Simulation summary

According to ωB97M-V//ωB97X-D3(BJ), gaseous Zr(MeCp)(OMe) (name: methoxo(methylcyclopentadienyl)zirconium) has an energy change of the cation on relaxation from the neutral geometry of -0.06 eV.